Computed values

C2GeTi4Zn [P-6m2]
functional: DFT (PBEsol)
formation energy from the elements: -0.74 eV/atom

lithium zinc germanide Li2ZnGe [Cmcm]
functional: SevenNet-0 (machine-learned potential)
formation energy from the elements: -0.30 eV/atom

barium iron titanium oxide BaFe2TiO6 [R3]
functional: DFT (PBE)
remark: doubtful: it includes the strain energy of another functional's geometry
formation energy from the elements: -2.07 eV/atom

Co4GeSi3 [R3]
functional: DFT (PBEsol)
formation energy from the elements: -0.61 eV/atom

orthorhombic ZnSnN2 [Pna21]
functional: DFT-LDA
formation energy from the elements: -0.43 eV/atom

intermetallic TiCd [R-3m]
functional: DFT (PBE)
remark: doubtful: it includes the strain energy of another functional's geometry
formation energy from the elements: 0.11 eV/atom

molybdenum rhenium telluride MoReTe4 [Cm]
functional: DFT-LDA
remark: doubtful: it includes the strain energy of another functional's geometry
formation energy from the elements: -0.08 eV/atom

AsIn2Sb [P-4m2]
functional: DFT (r2SCAN)
formation energy from the elements: -0.29 eV/atom

K2TiCl6 [P21/c]
functional: DFT (PBE)
remark: doubtful: it includes the strain energy of another functional's geometry
formation energy from the elements: -1.84 eV/atom
experiment: K2TiCl6 (Fm-3m): formation enthalpy -1747 kJ/mol

zirconium hafnium oxide Zr3HfO8 [Pmmm]
functional: DFT (PBEsol)
formation energy from the elements: -3.55 eV/atom

Pb2HfSnO6 [I4mm]
functional: DFT (PBEsol)
formation energy from the elements: -2.08 eV/atom

intermetallic Co5Ag6Ir [P3m1]
functional: PET-OMat-S (machine-learned potential)
formation energy from the elements: 0.31 eV/atom

Ga4SSeTe2 [P3m1]
functional: PBEsol+D3
remark: doubtful: it includes the strain energy of another functional's geometry
formation energy from the elements: -0.43 eV/atom

indium gallium magnesium oxide InGaMgO4 [R3m]
functional: DFT (r2SCAN)
remark: doubtful: it includes the strain energy of another functional's geometry
formation energy from the elements: -2.29 eV/atom

cadmium tin carbide Cd2Sn2C3 [R3m]
functional: DFT (PBEsol)
formation energy from the elements: 1.10 eV/atom

Li2NbSbO6 [R3], R3 order with 77% unlike pairs
functional: DFT (r2SCAN)
remark: doubtful: it includes the strain energy of another functional's geometry
formation energy from the elements: -2.33 eV/atom